DFT results

1. CuZn<sub>10</sub>GaS<sub>12</sub> in P31m: r2SCANh calculated band gap with spin-orbit coupling 1.61 eV, energy above competing phases 33 meV/atom